Computed values

Compound	Space group	Functional	Volume per atom [Å3/atom]
Al7Pt	R-3m	PBE	16